{"compound": "aqueous cleavage of the Si-O bond of Si(OH)3-OH by water (helped by F⁻)", "system": "microsolvated by 3 extra waters, 1 mol/L etchant, associative route", "method": "PBE0-D3(BJ)/SMD//B3LYP-D4", "remark": "this method missed its lab check", "activation free energy at 25 °C (largest rise from the reactants or any earlier minimum) [kJ mol⁻¹]": 79.1, "log10 of the reaction rate per bond in 1/s from the Eyring equation at 25 °C with 1 M etchant": -1.1}
{"compound": "zinc-blende Si0.5Ge0.5", "space_group": "F-43m", "system": "substitutional Ag impurity at the Si site (Ag_Si), ordered-alloy cell, N↑ − N↓ equivalent to 1 μB with defect charge 0 and 2 μB with defect charge -1", "method": "HISS", "remark": "the spin is unsure; such values missed their lab check", "photoluminescence linewidth at 0 K for recombination of a conduction-band electron with the defect in charge state 0 [eV]": 0.10, "luminescence band width at 0 K for capture of a hole by the defect with charge -1 [eV]": 0.08}
{"compound": "3C-SiC (F-43m) with V on 3.12% of the Si sites (1.5×10²¹ cm⁻³)", "system": "periodic array of neutral dopants, at the undoped r2SCAN lattice, site symmetry -42m, no spin-orbit coupling", "method": "TASK on r²SCAN geometries", "remark": "not checked against measurements; another form is close in energy, and other methods may prefer it", "calculated mean position of the lowest majority-spin V d level in the band gap above the VBM [eV]": 1.42, "calculated bottom of the lowest majority-spin V d level in the gap (above the valence band edge) [eV]": 1.33, "calculated top of the lowest majority-spin V d-derived in-gap level above the valence band maximum [eV]": 1.49, "filling of the lowest in-gap V d level (majority spin) [%]": 100, "share on V of the lowest majority-spin V d level in the gap [%]": 82}
{"compound": "(0001)-oriented wurtzite AlN between shorted (111)-oriented platinum electrodes", "system": "8 cation planes thick, fcc Pt strained to fit the film, single domain, with 1/3 F added for each outermost cation at its top interface, polarized toward the top interface", "method": "LDA on r²SCAN+rVV10 geometries", "remark": "the same calculation in HSE06 missed its lab check; an electrode reconstructed", "φBn at the interface where P points from the electrode into the film [eV]": 3.06, "electron Schottky barrier height with polarization pointing toward the interface [eV]": 2.50, "EF − EV at the interface that the polarisation points away from [eV]": 1.25, "p-type SBH (polarization into the interface) [eV]": 1.80}
{"compound": "substitutional nitrogen (N_O) near the interface in an amorphous SiO2-on-InGaZnO4 stack, both layers amorphous", "system": "at a depth of 3.0 Å in amorphous InGaZnO4 from interface 1, with 1 Ga, 1 In and 2 Zn nearest neighbors", "method": "r2SCAN meta-GGA", "remark": "one site in one model; the glass itself may hold the carrier; includes a wider rearrangement of the stack; not converged with the cell's size; an unsure charge correction; the same calculation in HSE06 missed its lab check", "ε(+5/-1) − E_VBM, a-InGaZnO4 [eV]": 1.39}
{"compound": "adsorbed WF6 on clean TiC(100)", "system": "coverage 0.82 per nm², reacted: split into WF5 (on C and Ti) and F (on Ti), 1 W-F bond opened", "method": "vdW-DF2", "remark": "the same calculation in r2SCAN+rVV10 missed its lab check; other products may be lower", "energy change on reactive adsorption of the gas-phase molecule (negative if exothermic) [eV]": -2.77}
{"compound": "bare Al(111) slab", "system": "C atom (in CO; bonded to O, and to Al of the surface) of the adsorbed product of the step W(CO)6 → W(CO)5* + CO*, adsorption density 0.91 nm⁻²", "method": "r²SCAN+rVV10", "remark": "the product may have lower forms", "C-O bond distance [Å]": 1.14, "d(C–Al_surf) [Å]": 2.02, "height along the surface normal, measured from the adsorbate-free slab's topmost heavy atom [Å]": 2.1}
{"compound": "elementary step *EtCp + *O → *cyclo[C(CHCH3)CHCHCHCH] + *OH over Rh(100)", "method": "optB88-vdW//rev-vdW-DF2", "remark": "the same calculation in rev-vdW-DF2 missed its lab check; a lower path, on which other bonds change too, may exist", "activation energy Ea (reference: reactants adsorbed separately) [eV]": 0.83}